First-principles data

In₂Al₄P₃As₃ in #156 ((0001)-plane biaxial strain: -1%) was studied in PET-OMAD-S (machine-learned potential) (remark: without LO-TO splitting), where its maximum zone-center phonon frequency (no LO-TO splitting) equals 446 cm-1.
Within AM05, ordered Hf₀.₅Zr₀.₅Ta₀.₅Nb₀.₅Ge in #15 is found to have a N(E) within ~0.4 eV of E_F of 0.510 states/eV per atom.
TiVSi in #129 (+2% strain along [100], no Poisson relaxation) was studied in PBEsol, where its lowest Γ-point phonon frequency excluding acoustic modes (imaginary reported as negative) equals 158.0 cm-1.
ordered TiTe₀.₅Se₂.₅ in #6 was studied in rVV10, where its mean atomic volume equals 23.7 Å3/atom.
CdCN₂ (cadmium cyanamide) in #122 ((100)-plane biaxial strain: +1.5%) was studied in HSE06, where its lowest Γ-point phonon frequency excluding acoustic modes (imaginary reported as negative) equals 34.86 cm-1.
zinc-blende Si₀.₅Ge₀.₅ in #216 ((110)-plane biaxial strain: +1%) was studied in GFN1-xTB (tight binding), where its calculated VBM–CBM gap equals 0.30 eV. As measured, Si0.5Ge0.5 (alloy, amorphous) has an optical gap of 1.45 eV (film, hydrogenated a-Si,Ge:H, about 50 at.% Ge, glow discharge, Tauc plot).
Within PBEsol, Hf₂RuNi in #123 (in the unit cell of Hf₂RuRh) is found to have an average nearest-neighbor distance ⟨d_NN⟩ of 2.782 Å and an average distance from the Ni site to its 8 nearest neighbors of 2.775 Å.
Within DD-r²SCANH, ZnPb2Br5Cl in Cm is found to have a calculated VBM–CBM gap of 4.67 eV.